{"compound": "amorphous InGaZnO4 of low density (5.24 g/cm³)", "system": "Zn atom (bonded to 4 O; 3.73 Å from the defect) at an O vacancy (charge 0; the missing O was bonded to 1 In, 1 Ga and 2 Zn; nearest metals Ga at 1.5 Å, In at 1.9 Å, Zn at 2.4 Å, Zn at 2.5 Å and Zn at 3.6 Å)", "method": "LAK on r²SCAN geometries", "remark": "such values missed their lab check; a learned potential made the glass", "QCC C_Q for Zn-67 [MHz]": -24.6}
{"compound": "amorphous Ga-Zn oxide (Ga:Zn = 1:1)", "system": "Zn atom (bonded to 4 O; 2.27 Å from the defect) at interstitial H (charge -1; as H on metal; nearest metals Zn at 1.7 Å, Zn at 1.9 Å, Zn at 2.3 Å, Zn at 2.8 Å and Zn at 3.0 Å)", "method": "LAK on r²SCAN geometries", "remark": "such values missed their lab check; a learned potential made the glass; usually not the lowest form at this charge; includes a lasting rearrangement of the glass", "QCC C_Q for Zn-67 [MHz]": -21.1}
{"compound": "amorphous Ga-Zn-O with Ga:Zn = 1:2", "system": "Zn atom (bonded to 4 O; 3.67 Å from the defect) at interstitial H (charge -1; as H on metal; nearest metals Zn at 1.6 Å, Zn at 1.8 Å, Ga at 2.8 Å, Ga at 2.9 Å and Ga at 3.1 Å)", "method": "r²SCAN", "remark": "such values missed their lab check; a learned potential made the glass; usually not the lowest form at this charge; the sign means little, as η is near 1", "QCC C_Q for Zn-67 [MHz]": 6.1, "η (EFG)": 0.99}
{"compound": "amorphous 3:1:2 indium-gallium-zinc oxide", "system": "Zn atom (bonded to 4 O at 1.90 to 2.02 Å), defect-free quenched configuration #6", "method": "HSE06 on r²SCAN geometries", "remark": "such values missed their lab check; a learned potential made the glass", "QCC C_Q for Zn-67 [MHz]": -20.8}
{"compound": "amorphous In-Zn-O with In:Zn = 1:3", "system": "Zn atom (neighbours O at 1.95, 1.97 and 2.07 Å; H at 1.71 Å; nearest metal Zn at 2.94 Å; 1.71 Å from the defect) at an O vacancy holding two H (charge 0; as two H on metals; the missing O was bonded to 3 In and 1 Zn; nearest metals In at 2.1 Å, Zn at 2.1 Å, In at 2.2 Å, In at 2.6 Å and Zn at 2.9 Å)", "method": "LAK on r²SCAN geometries", "remark": "such values missed their lab check; a learned potential made the glass; the sign means little, as η is near 1", "QCC C_Q for Zn-67 [MHz]": -21.0, "η (EFG)": 0.89}
{"compound": "amorphous In-Zn-O with In:Zn = 1:1", "system": "Zn atom (bonded to 5 O at 1.91 to 2.45 Å), defect-free quenched configuration #2", "method": "r²SCAN", "remark": "such values missed their lab check; a learned potential made the glass", "QCC C_Q for Zn-67 [MHz]": 22.1, "η (EFG)": 0.15}
{"compound": "amorphous In-Ga-Zn oxide (In:Ga:Zn = 1:1:4)", "system": "Zn atom (bonded to 3 O; to 4 O without the defect; 1.52 Å from the defect) at an O vacancy (charge 0; the missing O was bonded to 1 Ga and 3 Zn; nearest metals Zn at 1.5 Å, Ga at 1.6 Å, Zn at 2.2 Å, Zn at 2.6 Å and Zn at 2.8 Å)", "method": "HSE06 on r²SCAN geometries", "remark": "such values missed their lab check; a learned potential made the glass; includes a lasting rearrangement of the glass", "QCC C_Q for Zn-67 [MHz]": 25.5}
{"compound": "amorphous 1:3:6 indium-gallium-zinc oxide", "system": "Zn atom (bonded to 4 O at 1.91 to 2.11 Å), defect-free quenched configuration #4", "method": "HSE06 on r²SCAN geometries", "remark": "such values missed their lab check; a learned potential made the glass", "QCC C_Q for Zn-67 [MHz]": 36.1}